First-principles data

When tetragonal Mg2HgZnSe4 in No. 121 is calculated with r2SCAN, the incompressibility is 53 GPa.

When Ag16ScGa15Se24S8 in P1 is calculated with HSE06, the volume per atom is 24.4 Å^3/atom.

When copper-site titanium (Ti_Cu) in monoclinic Cu2HgGeTeS3 in No. 8 is calculated with r²SCAN, against HSE06's band edges, the donor energy level below the bottom of the conduction band is 0.01 eV and the ionisation energy of the defect's deepest level with respect to the closer band edge is 0.11 eV.

When the (10-11) surface plane of hexagonal Sc12ZrAl3 in No. 187 is calculated with RPBE, the RPBE molecular adsorption energy of N2 is -3.21 eV.

We ran r²SCAN+rVV10, against HSE06's band edges on fluorine-site oxygen (O_F) in rhombohedral N3S3F3 in No. 148 and found that its defect emission peak energy is 1.23 eV and its classical energy barrier to non-radiative capture at the defect is 0.40 eV.

When orthorhombic AlNbBr8 in No. 63 is calculated with r²SCAN+rVV10, the magnetic moment is 0.00 Bohr magnetons per atom.

When indium-site silver (Ag_In) in rhombohedral CdInPSe in No. 160 is calculated with the study of a defect in HSE06 (with r²SCAN+rVV10's lattice and size correction), the HSE06 donor ionization energy is 1.32 eV, the EA − E_VBM of the defect (HSE06) is 0.44 eV and the deepest defect level from the nearest band edge (HSE06) is 0.44 eV.

When orthorhombic InSn2Bi in No. 59 is calculated with r²SCAN+rVV10, the volume per atom is 28.1 Å^3/atom.